{"compound": "ZrP2S7", "space_group": "Fddd", "method": "r2SCAN+rVV10", "total magnetic moment per atom [μB/atom]": 0.00}
{"compound": "Cr₃Ge", "space_group": "Pm3̄n", "method": "DFT-PBEsol", "total magnetic moment per atom [μB/atom]": 0.00}
{"compound": "PdBa", "space_group": "Cmcm", "method": "DFT-PBE", "total magnetic moment per atom [μB/atom]": 0.00}
{"compound": "KHF₂", "space_group": "Pnnm", "method": "DFT-r2SCAN", "total magnetic moment per atom [μB/atom]": 0.00}
{"compound": "AlCsSiO₄", "space_group": "P31c", "method": "DFT-r2SCAN", "total magnetic moment per atom [μB/atom]": 0.00}
{"compound": "Sc₂MgO₄", "space_group": "Fd3̄m", "method": "DFT-r2SCAN", "total magnetic moment per atom [μB/atom]": 0.00}
{"compound": "Zn₂AgIr₂B₂", "space_group": "I4/mmm", "method": "DFT-r2SCAN", "total magnetic moment per atom [μB/atom]": 0.00}
{"compound": "Pt₄SiP₇", "space_group": "R3", "method": "DFT-r2SCAN", "total magnetic moment per atom [μB/atom]": 0.00}
{"compound": "Mn5Fe13Ga7Ge3", "space_group": "Pmm2", "method": "DFT-r2SCAN", "total magnetic moment per atom [μB/atom]": 1.72}
{"compound": "ordered Ta₀.₅Nb₀.₅C", "space_group": "P4/mmm", "method": "DFT-r2SCAN", "total magnetic moment per atom [μB/atom]": 0.00}
{"compound": "SbOCl", "space_group": "P4/nmm", "method": "r2SCAN+rVV10", "total magnetic moment per atom [μB/atom]": 0.00}
{"compound": "YAsO3", "space_group": "P-1", "method": "r2SCAN+rVV10", "total magnetic moment per atom [μB/atom]": 0.00}
{"compound": "Sn₂TlCl₅", "space_group": "I4/mcm", "method": "r2SCAN+rVV10", "total magnetic moment per atom [μB/atom]": 0.00}
{"compound": "TlCu5Se3", "space_group": "P1", "method": "DFT-r2SCAN", "total magnetic moment per atom [μB/atom]": 0.00}
{"compound": "ScBa₃Po₂Se₃", "space_group": "P6₃/mcm", "method": "r2SCAN+rVV10", "total magnetic moment per atom [μB/atom]": 0.00}
{"compound": "InPt₂Ti₂", "space_group": "P4/mbm", "method": "DFT-r2SCAN", "total magnetic moment per atom [μB/atom]": 0.00}
{"compound": "Au₂LaBaGe₂", "space_group": "P3̄m1", "method": "DFT-PBE", "total magnetic moment per atom [μB/atom]": 0.00}
{"compound": "ZnCs₂F₄", "space_group": "I4/mmm", "method": "DFT-r2SCAN", "total magnetic moment per atom [μB/atom]": 0.00}
{"compound": "Be₁₂NaS₁₂Cl", "space_group": "R3", "method": "DFT-r2SCAN", "total magnetic moment per atom [μB/atom]": 0.00}
{"compound": "AlInZnO₄", "space_group": "P2/m", "method": "DFT-r2SCAN", "total magnetic moment per atom [μB/atom]": 0.00}
{"compound": "TaTlS₃", "space_group": "Pnma", "method": "DFT-r2SCAN", "total magnetic moment per atom [μB/atom]": 0.00}
{"compound": "HfLiGe", "space_group": "P4/nmm", "method": "DFT-PBE", "total magnetic moment per atom [μB/atom]": 0.00}
{"compound": "tetragonal BiOI", "space_group": "P4/nmm", "method": "r2SCAN+D4", "total magnetic moment per atom [μB/atom]": 0.00}
{"compound": "BaRaO₂", "space_group": "R3̄m", "method": "DFT-r2SCAN", "total magnetic moment per atom [μB/atom]": 0.00}
{"compound": "IrSr₂B", "space_group": "P3̄m1", "method": "DFT-r2SCAN", "total magnetic moment per atom [μB/atom]": 0.00}
{"compound": "LaBO₃", "space_group": "R3̄c", "method": "r2SCAN+rVV10", "total magnetic moment per atom [μB/atom]": 0.00}
{"compound": "AlLi₂ON", "space_group": "P6₃mc", "method": "DFT-r2SCAN", "total magnetic moment per atom [μB/atom]": 0.00}
{"compound": "Zn₂RhNi₂", "space_group": "Cmmm", "method": "DFT-r2SCAN", "remark": "the magnetic order is undecided", "total magnetic moment per atom [μB/atom]": 0.17}
{"compound": "NiNbTiSi₂", "space_group": "Cm", "method": "DFT-r2SCAN", "total magnetic moment per atom [μB/atom]": 0.00}
{"compound": "ordered Cd₀.₆Zn₀.₄Cl₂", "space_group": "R3̄m", "method": "DFT-r2SCAN", "total magnetic moment per atom [μB/atom]": 0.00}
{"compound": "Pd₃Ru₂", "space_group": "R3̄m", "method": "DFT-r2SCAN", "total magnetic moment per atom [μB/atom]": 0.00}
{"compound": "Al₆Fe", "space_group": "Cmcm", "method": "DFT-r2SCAN", "total magnetic moment per atom [μB/atom]": 0.00}